{"compound": "WO3", "space_group": "P21/c", "system": "interstitial Cu", "method": "the study of a defect (r2SCAN, against HSE06's band edges)", "ΔEf of the defect at midgap under optimal growth conditions for its formation [eV]": -0.76, "ΔEf of the interstitial (EF at mid-gap, μ of the pure element) [eV]": -0.76}
{"compound": "ScIrCu", "space_group": "Imma", "system": "(001) surface", "method": "r²SCAN", "vacuum work function [eV]": 3.89}
{"compound": "SrAg6Sn2", "space_group": "P4/mmm", "method": "r²SCAN", "shear modulus [GPa]": 22, "elastic modulus [GPa]": 58}
{"compound": "PbBiO(AsO4)", "space_group": "P-1", "method": "r²SCAN", "heat of formation [eV per atom]": -1.42}
{"compound": "NiCuSb2", "space_group": "P-3m1", "method": "r²SCAN", "average formation energy E_f for a vacancy set [eV]": 0.83}
{"compound": "Na6O(SO4)2", "space_group": "Fm-3m", "method": "G0W0@r2SCAN, before the exciton", "theoretical fundamental gap from G0W0 without electron–hole interaction [eV]": 6.47}
{"compound": "monoclinic Ba2MgSi2O7", "method": "r²SCAN", "volume per atom [Å^3/atom]": 14.9}
{"compound": "BaIr3Ga2", "space_group": "P6/mmm", "method": "r²SCAN", "ρ_calc [g/cc]": 12.86, "energy relative to competing phases [meV per atom]": 47, "cohesive energy per atom [eV per atom]": 5.34, "DOS at EF [per eV per atom]": 0.50}
{"compound": "Ca12V7ReO32", "space_group": "P1", "method": "r²SCAN", "remark": "the magnetic order is undecided", "largest atom-resolved magnetic moment [μ_B]": 0.70, "μ0M [T]": 0.04, "energy by which FM order is favored over the best competing order [meV per magnetic atom]": 0.0}
{"compound": "Sm2Hf2O7", "space_group": "Fd-3m", "method": "HSE", "remark": "4f levels left out", "theoretical bandgap energy [eV]": 5.22}
{"compound": "calcium ferrite-type CaAl2O4", "space_group": "Pnma", "method": "r2SCAN, with faces that a learned potential relaxed and DFT didn't", "E_f (5 nm NP, from slabs relaxed by MLIP, not DFT) [eV per atom]": -3.169}
{"compound": "Dy3Ni4Si4", "space_group": "Immm", "method": "r²SCAN", "shear modulus [GPa]": 86, "elastic modulus [GPa]": 212}
{"compound": "TiCuSn", "space_group": "P6_3mc", "method": "r²SCAN", "incompressibility [GPa]": 102}
{"compound": "Y5Ge4", "space_group": "Cmce", "method": "r²SCAN", "net spin moment [μB/atom]": 0.00}
{"compound": "Mn3B2", "space_group": "P4/mbm", "method": "r²SCAN", "volume per atom [Å^3/atom]": 8.8}
{"compound": "Mg7Ni16GaO32", "space_group": "I-42m", "method": "r2SCAN+U", "ρ_calc [g/cc]": 5.03, "energy relative to competing phases [meV per atom]": 41, "DOS at EF [per eV per atom]": 0.16}
{"compound": "Ge4SiSe6", "space_group": "P1", "system": "spin polarisation off", "method": "r2SCAN+rVV10", "volume per atom [Å^3/atom]": 27.2}
{"compound": "MgSbF5", "space_group": "P2_1/c", "method": "r2SCAN+rVV10", "incompressibility [GPa]": 50}
{"compound": "MnZr15O32", "space_group": "P1", "method": "r2SCAN, with HSE06's ε∞", "static k value": 25.5}
{"compound": "LiBiO3", "space_group": "Pccn", "method": "r²SCAN", "net spin moment [μB/atom]": 0.00}
{"compound": "Sc4CoZn3", "space_group": "P4/mmm", "method": "r²SCAN", "net spin moment [μB/atom]": 0.00}
{"compound": "hexagonal GeSb2Te4", "space_group": "R-3m", "method": "HSE", "theoretical bandgap energy [eV]": 0.57}
{"compound": "Mn6AlGe(112)", "space_group": "P4/mmm", "method": "r²SCAN", "vacuum work function [eV]": 4.43}
{"compound": "Y2Si3O9", "space_group": "P6_3/mcm", "method": "DD-r2SCANH with spin-orbit coupling", "theoretical bandgap energy [eV]": 8.27}
{"compound": "Tb2PdGe2", "space_group": "C2/m", "method": "r2SCAN+rVV10", "incompressibility [GPa]": 103}
{"compound": "Cd4TeSe2S", "space_group": "I-42m", "method": "r2SCAN+rVV10", "ionisation energy of a hydrogen-like donor [meV]": 14.5, "orbit radius of a donor electron in the hydrogenic model [angstrom]": 49.3, "static permittivity εs in the screened Coulomb potential of a point charge": 10.0}
{"compound": "monoclinic RbTaO3", "space_group": "C2/m", "method": "HSE", "theoretical bandgap energy [eV]": 5.16}
{"compound": "SrAg2Au", "space_group": "I4/mmm", "method": "GGA-PBEsol", "ρ_calc [g/cc]": 9.90, "energy relative to competing phases [meV per atom]": 177, "DOS at EF [per eV per atom]": 0.37}
{"compound": "AgAlP2S6", "space_group": "C2", "method": "HSE", "theoretical minimum direct band gap [eV]": 3.18}
{"compound": "AuSc16Mo7O48", "space_group": "Fmmm", "method": "HSE", "theoretical bandgap energy [eV]": 0.00}
{"compound": "Zr6CoAs2(11-21)", "space_group": "P-62m", "system": "spin polarisation off", "method": "r²SCAN", "E_surf [J m-2]": 1.73}
{"compound": "In4Se3", "space_group": "Pnnm", "method": "r2SCAN+rVV10", "volume per atom [Å^3/atom]": 27.7}